Computed values

| compound | symmetry | system | method | remark | magnetic moment [μB per atom] |
|---|---|---|---|---|---|
| NiPd3Fe2 | - | (100)-oriented film, t_film ≈ 12 Å, surface ∥ parent {112}_tet, Ru replacing the outermost Fe | DFT (PBEsol) | - | 1.2 |
| CoAuNa2O4 | Amm2, #38 | - | HISS | not the ground state | 0.2 |